Calculated properties

HfZrO4 (HZO) in Pc, monoclinic, O vacancy neighboring La replacing Zr, polar orthorhombic phase, Hf and Zr in alternate (001) planes, charge -3, on the O site with 2 Zr at 2.04 to 2.16 Å and 1 Hf at 2.13 Å, atom: Hf with 6 O at 2.05 to 2.51 Å, 2.0 Å from the defect; HSE06 ΔSCF on r2SCAN geometries (remark: such values missed their lab check, which had only other elements; the frozen core may make Hf's shifts 10 to 20% too large); core-level Hf 4f binding-energy shift (relative to the perfect crystal): -1.75 eV
β-silicon nitride, N vacancy neighboring Hf replacing Si, charge -1, on the N site with 3 Si at 1.73 Å, atom: Hf with 4 N at 2.05 to 2.79 Å and 2 Si at 2.55 to 2.63 Å, part of the defect; PBEsol ΔSCF on r2SCAN geometries (remark: such values missed their lab check, which had only other elements; the frozen core may make Hf's shifts 10 to 20% too large); core-level Hf 4f binding-energy shift (relative to Hf on Si's site at charge 0): -1.21 eV
m-HfO2(001)/a-SiO2 heterostructure, Hf atom (bonded to 6 O at 2.04 to 2.17 Å; 2.2 Å from the defect's centre; 6.2 Å into the monoclinic HfO2 from the other interface) at an O vacancy (charge +1; spin moment 1 μB; 5.9 Å into the monoclinic HfO2 from the interface) in a stack; r2SCAN ΔSCF on HSE06 geometries (remark: atoms' shifts narrowly missed their lab check; one small model of the interface; the mean of any spin-split line; includes a move of the unpaired electrons, which photoemission may not show; the frozen core made Hf's shifts 21% too large in test molecules); core-level Hf 4f binding-energy shift (relative to the same atom without the defect): 0.03 eV
amorphous HfO2/amorphous In3GaZn2O8 heterostructure, Hf atom (bonded to 6 O at 2.04 to 2.20 Å; 2.4 Å from the defect's centre; 1.3 Å into the amorphous HfO2 from the interface) at an O vacancy (charge 0; 0.7 Å into the amorphous In3GaZn2O8 from the interface) in a stack; PBEsol ΔSCF on HSE06 geometries (remark: atoms' shifts narrowly missed their lab check; one small model of the interface; the frozen core made Hf's shifts 21% too large in test molecules); core-level Hf 4f binding-energy shift (relative to the same atom without the defect): -0.06 eV; initial-state part of the Hf 4f shift (relative to the same atom without the defect): 0.04 eV; final-state (screening) part of the Hf 4f shift (relative to the same atom without the defect): -0.10 eV
HfO2 on SiO2/Si(110), Hf atom (bonded to 5 O at 1.97 to 2.16 Å; 2.1 Å from the defect's centre; 3.2 Å into the amorphous HfO2 from the SiO2/HfO2 interface nearest the channel's upper face) at an O vacancy (charge 0; 2.9 Å into the amorphous HfO2 from the SiO2/HfO2 interface nearest the channel's upper face) in a stack; HSE06 ΔSCF (remark: atoms' shifts narrowly missed their lab check; one small model of the interface; without the defect, a final state kept from drawing electrons into an empty level; a final state kept from drawing electrons into an empty level; the frozen core made Hf's shifts 21% too large in test molecules); core-level Hf 4f binding-energy shift (relative to the same atom without the defect): -0.54 eV
amorphous HfO2 film on a monolayer of WS2, Hf atom (bonded to 5 O at 2.00 to 2.29 Å and 1 Hf at 3.79 Å; 2.0 Å from the defect's centre; 5.5 Å into the amorphous HfO2 from the interface) at an O vacancy (charge 0; 4.2 Å into the amorphous HfO2 from the interface) in a stack; HSE06 ΔSCF on HSE06+D3(BJ) geometries (remark: atoms' shifts narrowly missed their lab check; one small model of the interface; the frozen core made Hf's shifts 21% too large in test molecules); core-level Hf 4f binding-energy shift (relative to the same atom without the defect): -0.51 eV
amorphous Hf0.5Zr0.5O2/amorphous SiO2 heterostructure, Hf atom (bonded to 5 O at 1.96 to 2.32 Å and 1 Zr at 3.63 Å; 2.1 Å from the defect's centre; 0.9 Å into the amorphous Hf0.5Zr0.5O2 from the interface) at an O vacancy (charge 0; 2.7 Å into the amorphous Hf0.5Zr0.5O2 from the interface) in a stack; PBEsol ΔSCF on HSE06 geometries (remark: atoms' shifts narrowly missed their lab check; one small model of the interface; the frozen core made Hf's shifts 21% too large in test molecules); core-level Hf 4f binding-energy shift (relative to the same atom without the defect): -0.63 eV; initial-state part of the Hf 4f shift (relative to the same atom without the defect): -0.11 eV; final-state (screening) part of the Hf 4f shift (relative to the same atom without the defect): -0.52 eV
Pt(111)/a-HfO2/Pt(111), Hf atom (bonded to 6 O at 2.04 to 2.50 Å and 1 N at 2.22 Å; bonded to the added N; 3.0 Å into the amorphous HfO2 from the electrode's outer plane) at interstitial N (0.9 Å outside the electrode's outer plane) in a stack; LAK ΔSCF on r2SCAN geometries (remark: atoms' shifts narrowly missed their lab check; one small model of the interface; the stack has a lower, rebuilt form; the shift's zero is unsure by a few tenths of an eV; the frozen core made Hf's shifts 21% too large in test molecules); core-level Hf 4f binding-energy shift (relative to the mean line 3 to 5.5 Å from the metal in the amorphous HfO2 without the defect): -0.32 eV
monoclinic ZrO2 in P21/c, Hf on Zr's site next to Hf on Zr's site, charge 0, atom: Hf with 7 O at 2.04 to 2.25 Å, part of the defect; r2SCAN ΔSCF (remark: such values missed their lab check, which had only other elements; the frozen core may make Hf's shifts 10 to 20% too large); core-level Hf 4f binding-energy shift (relative to Hf on Zr's site at charge 0): 0.00 eV; initial-state part of the Hf 4f shift (relative to Hf on Zr's site at charge 0): 0.00 eV; final-state (screening) part of the Hf 4f shift (relative to Hf on Zr's site at charge 0): 0.00 eV
corundum (aluminium oxide), Hf replacing Al neighboring Ga replacing Al, charge +1, atom: Hf with 6 O at 1.98 to 2.11 Å, part of the defect; PBEsol ΔSCF on r2SCAN geometries (remark: such values missed their lab check, which had only other elements; the frozen core may make Hf's shifts 10 to 20% too large); core-level Hf 4f binding-energy shift (relative to Hf on Al's site at charge +1): -0.05 eV
monoclinic hafnium dioxide, La replacing Hf neighboring F replacing O, charge -2, on the O site with 3 Hf at 2.04 to 2.14 Å, atom: Hf with 1 F at 2.07 Å and 6 O at 2.11 to 2.29 Å, 2.1 Å from the defect; r2SCAN ΔSCF (remark: such values missed their lab check, which had only other elements; the frozen core may make Hf's shifts 10 to 20% too large); core-level Hf 4f binding-energy shift (relative to the perfect crystal): -1.36 eV; initial-state part of the Hf 4f shift (relative to the perfect crystal): -0.56 eV; final-state (screening) part of the Hf 4f shift (relative to the perfect crystal): -0.80 eV
amorphous HfO2 on monolayer MoS2, Hf atom (bonded to 6 O at 1.96 to 2.30 Å; 1.9 Å from the defect's centre; 2.2 Å into the amorphous HfO2 from the interface) at an O vacancy (charge +2; 1.1 Å into the amorphous HfO2 from the interface) in a stack; HSE06 ΔSCF on HSE06+D3(BJ) geometries (remark: atoms' shifts narrowly missed their lab check; one small model of the interface; the defect has rebonded away from its first site; the frozen core made Hf's shifts 21% too large in test molecules); core-level Hf 4f binding-energy shift (relative to the mean line inside the amorphous HfO2 without the defect): 0.74 eV
HfO2/Si(001) stack, Hf atom (bonded to 5 O at 1.96 to 2.15 Å; 3.7 Å from the defect's centre; 2.3 Å into the amorphous HfO2 from the interface) at a Si vacancy (charge 0; 0.4 Å into the Si from the interface) in a stack; HSE06 ΔSCF (remark: atoms' shifts narrowly missed their lab check; one small model of the interface; the frozen core made Hf's shifts 21% too large in test molecules); core-level Hf 4f binding-energy shift (relative to the mean line inside the amorphous HfO2 without the defect): 0.28 eV
HfO2/SiO2/Si0.5Ge0.5(001) (channel strained to Si), Hf atom (bonded to 7 O at 1.96 to 2.40 Å; 0.3 Å into the amorphous SiO2 from the SiO2/HfO2 interface nearest the channel's lower face) in a stack; r2SCAN ΔSCF on HSE06 geometries (remark: atoms' shifts narrowly missed their lab check; one small model of the interface; the alloy is an ordered stand-in; a final state kept from drawing electrons into an empty level; the frozen core made Hf's shifts 21% too large in test molecules; includes this model's interface dipole); core-level Hf 4f binding-energy shift (relative to the mean line inside the amorphous HfO2): 0.06 eV
amorphous HfO2/amorphous InGaZn4O7 heterostructure, Hf atom (bonded to 6 O at 1.96 to 2.26 Å; 3.0 Å from the defect's centre; 3.0 Å into the amorphous HfO2 from the interface) at an O vacancy with added 2 H (charge +4; 1.8 Å into the amorphous HfO2 from the interface) in a stack; r2SCAN ΔSCF on HSE06 geometries (remark: atoms' shifts narrowly missed their lab check; one small model of the interface; includes a wider rearrangement of the stack; the passivant doesn't stay bonded at the defect; the frozen core made Hf's shifts 21% too large in test molecules); core-level Hf 4f binding-energy shift (relative to the same atom without the defect): 0.92 eV
amorphous HfO2/amorphous In2O3 heterostructure, Hf atom (bonded to 6 O at 1.94 to 2.45 Å and 1 S at 2.74 Å; bonded to the added S; 3.4 Å into the amorphous HfO2 from the interface) at an O vacancy with added S (charge +2; 2.6 Å into the amorphous HfO2 from the interface) in a stack; PBEsol ΔSCF on HSE06 geometries (remark: atoms' shifts narrowly missed their lab check; one small model of the interface; includes a wider rearrangement of the stack; the frozen core made Hf's shifts 21% too large in test molecules); core-level Hf 4f binding-energy shift (relative to the same atom without the defect): -0.02 eV; initial-state part of the Hf 4f shift (relative to the same atom without the defect): 0.11 eV; final-state (screening) part of the Hf 4f shift (relative to the same atom without the defect): -0.13 eV
Hf0.5Zr0.5O2/SiO2 on Si(001), Hf atom (bonded to 5 O at 1.89 to 2.17 Å; 2.9 Å from the defect's centre; 2.8 Å into the amorphous Hf0.5Zr0.5O2 from the SiO2/Hf0.5Zr0.5O2 interface nearest the channel's lower face) at interstitial H (charge +1; 4.9 Å into the amorphous Hf0.5Zr0.5O2 from the SiO2/Hf0.5Zr0.5O2 interface nearest the channel's upper face) in a stack; PBEsol ΔSCF on HSE06 geometries (remark: atoms' shifts narrowly missed their lab check; one small model of the interface; a final state kept from drawing electrons into an empty level; the frozen core made Hf's shifts 21% too large in test molecules); core-level Hf 4f binding-energy shift (relative to the mean line inside the amorphous Hf0.5Zr0.5O2 without the defect): 0.12 eV; initial-state part of the Hf 4f shift (relative to the mean line inside the amorphous Hf0.5Zr0.5O2 without the defect): -0.02 eV; final-state (screening) part of the Hf 4f shift (relative to the mean line inside the amorphous Hf0.5Zr0.5O2 without the defect): 0.14 eV
amorphous HfO2 film on a monolayer of WSe2, Hf atom (bonded to 6 O at 2.06 to 2.29 Å and 1 Cl at 2.47 Å; bonded to the added Cl; 2.7 Å into the amorphous HfO2 from the interface) at an O dangling bond (backed by two Hf) with Cl in place of the O (charge 0; 0.9 Å into the amorphous HfO2 from the interface) in a stack; HSE06 ΔSCF on HSE06+D3(BJ) geometries (remark: atoms' shifts narrowly missed their lab check; one small model of the interface; the frozen core made Hf's shifts 21% too large in test molecules); core-level Hf 4f binding-energy shift (relative to the same atom without the defect): -0.11 eV
orthorhombic Hf0.5Zr0.5O2 slab between the (111) surfaces of two TiN electrodes, with a further 5.6 O atoms per square nanometre, Hf atom (bonded to 6 O at 2.00 to 2.34 Å and 1 Cl at 2.62 Å; bonded to the added Cl; 2.9 Å into the orthorhombic Hf0.5Zr0.5O2 from the electrode's outer plane that the polarization points towards) at interstitial Cl (1.5 Å into the orthorhombic Hf0.5Zr0.5O2 from the electrode's outer plane that the polarization points towards) in a stack; LAK ΔSCF on r2SCAN geometries (remark: atoms' shifts narrowly missed their lab check; one small model of the interface; the oxide has a head-to-head domain wall; includes a wider rearrangement of the stack; atoms move off their sites; without the defect, a final state screened by an electron from the metal, up to 1 eV under the poorly screened one; a final state screened by an electron from the metal, up to 1 eV under the poorly screened one; the frozen core made Hf's shifts 21% too large in test molecules); core-level Hf 4f binding-energy shift (relative to the same atom without the defect): -0.05 eV